Formula; Space group; Case; Theory; Result; observed
Bh PtCo; P-6m2, hexagonal; -; DFT-r2SCAN; B_0 242 GPa; -
Mn3Cu2; I4/mmm; (103) surface; DFT-r2SCAN; work function φ 3.85 eV; -
Y3NiO6; P21/c; -; r2SCAN+U; calculated lowest direct bandgap 1.42 eV; -
W2B (tungsten boride); I4/mcm, tetragonal; (103) face; DFT-PBEsol; γ_surf 3.64 J/m2; -
MnI2Cl8; P42/n, tetragonal; -; r2SCAN+U+rVV10; net magnetic moment μ 0.00 μ_B/atom; -
In2Ti2VS6 (indium titanium vanadium sulfide); P-31m, trigonal; -; DFT-r2SCAN; "volumetric mass density 3.97 g/cm^3; energy above the convex hull of competing phases 78 meV per atom; E_coh 4.50 eV atom⁻¹; DOS(E_F) 0.03 per eV per atom"; -
AcFe4Al8 intermetallic; I4/mmm, tetragonal; -; DFT-r2SCAN; "volumetric mass density 5.40 g/cm^3; energy above the convex hull of competing phases 28 meV per atom; E_coh 4.19 eV atom⁻¹; DOS(E_F) 0.44 per eV per atom"; -
Bi2Mg4O9 (bismuth magnesium oxide); P-3c1, trigonal; -; DFT-HSE06; calculated lowest direct bandgap 2.85 eV; -
Mg2NiP2 (magnesium nickel phosphide); I4/mmm, tetragonal; -; r2SCAN+rVV10; V/N 15.8 Å3/atom; -
Cu2Mo2O5 (copper molybdenum oxide); Pmma, orthorhombic; -; DFT-r2SCAN; "maximum on-site magnetic moment 0.21 μ_B; magnetization 0.00 T; magnitude of the spin polarization at the Fermi level 0.00 %; energy of the lowest non-ferromagnetic order relative to the ferromagnetic state -13 meV per magnetic atom"; -
cubic CaF2; -; -; DFT-r2SCAN; B_0 90 GPa; bulk modulus 83 GPa (fluorite)
Fe11O12 (iron oxide); P-1, triclinic; -; r2SCAN+U; net magnetic moment per magnetic atom with unconstrained spin directions 0.00 μ_B; -
3R-NbSe2; R3m, rhombohedral; -; DFT-r2SCAN; "dominant hopping parameter t for the frontier d bands 0.860 eV; spread in frontier d-orbital energies ε_d 2.24 eV; frontier d-band width W 5.21 eV; number of dimensions spanned by the strong hopping paths 2"; -
AgBi3; P-1; -; r2SCAN+rVV10; heat of formation 0.03 eV atom⁻¹; -
SrHfSnS5 (strontium hafnium tin sulfide); P212121, orthorhombic; -; DFT-r2SCAN; heat of formation -1.44 eV atom⁻¹; -
Ac4NiMn3O12 (actinium nickel manganese oxide); P4/mnc, tetragonal; -; r2SCAN+U; heat of formation -2.93 eV atom⁻¹; -